With DFT-LDA, we obtain for a neutral vacant tellurium site (Va_{Te}) (site 3 of 3) in Hf2Zr2S5Te3 [P1, No. 1] (supercell of 24 atoms) a D(E) averaged from about 0.4 eV below to about 0.4 eV above E_F of 0.345 states/eV per atom.
With PET-OMAD-S (machine-learned potential), we obtain for CaY2As2 [P4/mbm, No. 127] a bulk modulus B of 70 GPa.